compound	case	functional	remark	result
HCHO adsorbed on bare CoSi2(111), ending in a Si-Co-Si trilayer	coverage 0.91 per nm², intact	RPBE	-	shortest bond from adsorbate O to surface Si 1.78 Å
O2 adsorbed on bare β-Si3N4(0001)	coverage 0.67 per nm², intact	r2SCAN+rVV10	the surface is metastable, as it has a lower form; at best metastable, as a reacted form is lower in r2SCAN+rVV10	shortest bond from adsorbate O to surface Si 1.69 Å; shortest bond from adsorbate O to surface N 1.39 Å; largest change in O-O bond length on adsorption 0.286 Å
Ni(acac)2 adsorbed on bare NiSi(010), in the setting Pnma, whose b is the shortest axis	associative (non-dissociative) adsorption at 0.44 nm⁻²	vdW-DF2	the thin slab distorts; the surface is metastable, as it has a lower form	shortest bond from adsorbate O to surface Si 1.74 Å
OSiO adsorbate on NiSi$_2$(111), Si-terminated	-	rev-vdW-DF2	-	shortest bond from adsorbate O to surface Si 1.72 Å; shortest bond from adsorbate Si to surface Ni 2.28 Å; shortest bond from adsorbate Si to surface Si 2.37 Å; O-Si bond length within the adsorbate 1.67 Å
atomic O adsorbed on Si0.5Ge0.5(100), with OH on each dimer's Si and H on its Ge, on alternate sides of the row	coverage 0.82 per nm²	r2SCAN+rVV10	one random arrangement of the alloy; a bond of the surface opens	shortest bond from adsorbate O to surface Si 1.63 Å
atomic O adsorbed on Si-terminated tetragonal MoSi2(112) precovered with 16.9 Si per nm²	1.24 nm² cell	rev-vdW-DF2	the surface itself rearranges; the layer rearranges into a lower form than its reference	shortest bond from adsorbate O to surface Si 1.69 Å
OSiO adsorbate on TaSi$_2$(10$\bar{1}$2), Si-terminated	-	rev-vdW-DF2	-	shortest bond from adsorbate O to surface Si 1.75 Å; shortest bond from adsorbate O to surface Ta 2.23 Å; shortest bond from adsorbate Si to surface Si 2.77 Å; shortest bond from adsorbate Si to surface Ta 2.99 Å; longest O-Si bond length within the adsorbate 1.76 Å
O2 adsorbed on Ru/Si-terminated CsCl-type RuSi(110) precovered with 13.4 O per nm²	surface cell area 0.97 nm²	rev-vdW-DF2	the surface itself rearranges; the layer rearranges into a higher form than its reference, and a lower one may exist; an adsorbed state may be short-lived; it may split as it lands; the layer has a lower arrangement that the search missed; may include a further rebuilding of the surface	shortest bond from adsorbate O to surface Si 1.67 Å; O-O bond length within the adsorbate 1.49 Å
OH adsorbed on dried amorphous SiO2, with strained, exposed Si and 1.4 free OH per nm²	associative (non-dissociative) adsorption at 0.69 nm⁻²	r2SCAN+rVV10	one small patch, and a learned potential made the glass; the surface is metastable, as it has a lower form	shortest bond from adsorbate O to surface Si 1.63 Å; largest change in O-H bond length on adsorption -0.015 Å
COOH adsorbate on NbSi$_2$(10$\bar{1}$2), Si-terminated	-	rev-vdW-DF2	-	shortest bond from adsorbate O to surface Si 1.76 Å; shortest bond from adsorbate C to surface Nb 2.25 Å; longest O-C bond length within the adsorbate 1.33 Å; O-H bond length within the adsorbate 0.98 Å
adsorbed O$_2$ on Si/Ti-terminated Ti$_5$Si$_3$(0001)	-	rev-vdW-DF2	the program warned about an electronic state; some starts fell apart, so it may be short-lived	shortest bond from adsorbate O to surface Si 1.76 Å; shortest bond from adsorbate O to surface Ti 1.84 Å; O-O bond length within the adsorbate 1.45 Å